Crystal & Space group & Case & Method & Remark & Result \\
\hline
SnGe$_4$O$_9$ & C2 & conduction electrons & HSE06 with spin–orbit coupling & - & S at carrier concentration 1e+18 cm⁻³ and T = 900 K -778 μV K⁻¹; S at carrier concentration 1e+19 cm⁻³ and T = 900 K -580 μV K⁻¹; S at carrier concentration 1e+20 cm⁻³ and T = 900 K -382 μV K⁻¹; S at carrier concentration 1e+21 cm⁻³ and T = 900 K -187 μV K⁻¹ \\
Sr$_3$ZnSb$_2$O$_9$ & P$\bar{3}$m1 & holes in the valence band & r2SCAN with spin–orbit coupling & - & S at carrier concentration 1e+18 cm⁻³ and T = 900 K 855 μV K⁻¹; S at carrier concentration 1e+19 cm⁻³ and T = 900 K 659 μV K⁻¹; S at carrier concentration 1e+20 cm⁻³ and T = 900 K 460 μV K⁻¹; S at carrier concentration 1e+21 cm⁻³ and T = 900 K 262 μV K⁻¹ \\
BaSrAg$_2$As$_2$ & P$\bar{3}$m1 & holes in the valence band & HSE06 with spin–orbit coupling & - & S at carrier concentration 1e+18 cm⁻³ and T = 900 K 253 μV K⁻¹; S at carrier concentration 1e+19 cm⁻³ and T = 900 K 294 μV K⁻¹; S at carrier concentration 1e+20 cm⁻³ and T = 900 K 145 μV K⁻¹ \\
SrY$_2$Si$_2$S$_8$ & Cc & conduction electrons & HSE06 with spin–orbit coupling & - & S at carrier concentration 1e+18 cm⁻³ and T = 900 K -761 μV K⁻¹; S at carrier concentration 1e+19 cm⁻³ and T = 900 K -562 μV K⁻¹; S at carrier concentration 1e+20 cm⁻³ and T = 900 K -364 μV K⁻¹; S at carrier concentration 1e+21 cm⁻³ and T = 900 K -163 μV K⁻¹ \\
In$_2$WO$_6$ & P4$_2$/mnm & holes in the valence band & r2SCAN with spin–orbit coupling & - & S at carrier concentration 1e+18 cm⁻³ and T = 900 K 749 μV K⁻¹; S at carrier concentration 1e+19 cm⁻³ and T = 900 K 551 μV K⁻¹; S at carrier concentration 1e+20 cm⁻³ and T = 900 K 355 μV K⁻¹; S at carrier concentration 1e+21 cm⁻³ and T = 900 K 177 μV K⁻¹ \\
zinc nitride (Zn$_3$N$_2$) & Ia$\bar{3}$ & holes in the valence band & HSE06 with spin–orbit coupling & - & S at carrier concentration 1e+18 cm⁻³ and T = 900 K 570 μV K⁻¹; S at carrier concentration 1e+19 cm⁻³ and T = 900 K 566 μV K⁻¹; S at carrier concentration 1e+20 cm⁻³ and T = 900 K 371 μV K⁻¹; S at carrier concentration 1e+21 cm⁻³ and T = 900 K 179 μV K⁻¹ \\
BaAu$_2$SnSeS$_3$ & P1 & holes in the valence band & HSE06 with spin–orbit coupling & - & S at carrier concentration 1e+18 cm⁻³ and T = 900 K 570 μV K⁻¹; S at carrier concentration 1e+19 cm⁻³ and T = 900 K 373 μV K⁻¹; S at carrier concentration 1e+20 cm⁻³ and T = 900 K 184 μV K⁻¹; S at carrier concentration 1e+21 cm⁻³ and T = 900 K 52 μV K⁻¹ \\
olivine-type Mg$_2$SiS$_4$ & Pnma & holes in the valence band & HSE06 with spin–orbit coupling & - & S at carrier concentration 1e+18 cm⁻³ and T = 900 K 704 μV K⁻¹; S at carrier concentration 1e+19 cm⁻³ and T = 900 K 506 μV K⁻¹; S at carrier concentration 1e+20 cm⁻³ and T = 900 K 314 μV K⁻¹; S at carrier concentration 1e+21 cm⁻³ and T = 900 K 158 μV K⁻¹ \\
MgZn$_2$TeO$_6$ & C2/c & conduction electrons & HSE06 with spin–orbit coupling & - & S at carrier concentration 1e+18 cm⁻³ and T = 900 K -497 μV K⁻¹; S at carrier concentration 1e+19 cm⁻³ and T = 900 K -301 μV K⁻¹; S at carrier concentration 1e+20 cm⁻³ and T = 900 K -128 μV K⁻¹ \\
Al2GaInO6 & C2/c & hole-type charge carriers & HSE06 with spin–orbit coupling & - & S at carrier concentration 1e+18 cm⁻³ and T = 900 K 768 μV K⁻¹; S at carrier concentration 1e+19 cm⁻³ and T = 900 K 570 μV K⁻¹; S at carrier concentration 1e+20 cm⁻³ and T = 900 K 372 μV K⁻¹; S at carrier concentration 1e+21 cm⁻³ and T = 900 K 178 μV K⁻¹ \\
CaSc2Se4 & P2/m & electrons & HSE06 with spin–orbit coupling & - & S at carrier concentration 1e+18 cm⁻³ and T = 900 K -632 μV K⁻¹; S at carrier concentration 1e+19 cm⁻³ and T = 900 K -434 μV K⁻¹; S at carrier concentration 1e+20 cm⁻³ and T = 900 K -246 μV K⁻¹; S at carrier concentration 1e+21 cm⁻³ and T = 900 K -102 μV K⁻¹ \\
P$_2$TeSe$_6$ & R3 & conduction electrons & r2SCAN with spin–orbit coupling & The undoped crystal's own electrons and holes change the coefficient by 10 μV/K or more up to 10¹⁸ per cm³ at 900 K, and the second set's often at heavier doping and lower temperature too. Those values hang on the gap, and on giving electrons and holes the same relaxation time. r2SCAN usually makes a gap too narrow. HSE06 gives these bands a gap of 1.58 eV & S at carrier concentration 1e+18 cm⁻³ and T = 900 K -624 μV K⁻¹; S at carrier concentration 1e+19 cm⁻³ and T = 900 K -546 μV K⁻¹; S at carrier concentration 1e+20 cm⁻³ and T = 900 K -350 μV K⁻¹; S at carrier concentration 1e+21 cm⁻³ and T = 900 K -160 μV K⁻¹ \\
WMoSeS3 & P3m1 & holes & HSE06 with spin–orbit coupling & - & S at carrier concentration 1e+18 cm⁻³ and T = 900 K 605 μV K⁻¹; S at carrier concentration 1e+19 cm⁻³ and T = 900 K 435 μV K⁻¹; S at carrier concentration 1e+20 cm⁻³ and T = 900 K 244 μV K⁻¹; S at carrier concentration 1e+21 cm⁻³ and T = 900 K 102 μV K⁻¹ \\
AuIrSe$_2$ & R$\bar{3}$m & holes in the valence band & r2SCAN with spin–orbit coupling & The undoped crystal's own electrons and holes change the coefficient by 10 μV/K or more up to 10¹⁸ per cm³ at 600 K and up to 10¹⁹ at 900 K, and the second set's often at heavier doping and lower temperature too. Those values, of which some even have their sign reversed, hang on the gap, and on giving electrons and holes the same relaxation time. r2SCAN usually makes a gap too narrow. HSE06 gives these bands a gap of 1.40 eV & S at carrier concentration 1e+18 cm⁻³ and T = 900 K -180 μV K⁻¹; S at carrier concentration 1e+19 cm⁻³ and T = 900 K 387 μV K⁻¹; S at carrier concentration 1e+20 cm⁻³ and T = 900 K 334 μV K⁻¹; S at carrier concentration 1e+21 cm⁻³ and T = 900 K 146 μV K⁻¹ \\
ordered Zr$_{0.5}$Ti$_{0.5}$O$_2$ & P2/c & conduction electrons & HSE06 with spin–orbit coupling & - & S at carrier concentration 1e+18 cm⁻³ and T = 900 K -816 μV K⁻¹; S at carrier concentration 1e+19 cm⁻³ and T = 900 K -618 μV K⁻¹; S at carrier concentration 1e+20 cm⁻³ and T = 900 K -420 μV K⁻¹; S at carrier concentration 1e+21 cm⁻³ and T = 900 K -226 μV K⁻¹ \\
zirconium pentatelluride (ZrTe$_5$) & Cm & holes in the valence band & r2SCAN with spin–orbit coupling & The undoped crystal's own electrons and holes change the coefficient by 10 μV/K or more up to 10¹⁸ per cm³ at 300 K, up to 10¹⁹ at 600 K and up to 10²⁰ at 900 K, and the second set's often at heavier doping and lower temperature too. Those values hang on the gap, and on giving electrons and holes the same relaxation time. r2SCAN usually makes a gap too narrow. HSE06 gives these bands a gap of 0.29 eV & S at carrier concentration 1e+18 cm⁻³ and T = 900 K 13 μV K⁻¹; S at carrier concentration 1e+19 cm⁻³ and T = 900 K 56 μV K⁻¹; S at carrier concentration 1e+20 cm⁻³ and T = 900 K 175 μV K⁻¹; S at carrier concentration 1e+21 cm⁻³ and T = 900 K 71 μV K⁻¹ \\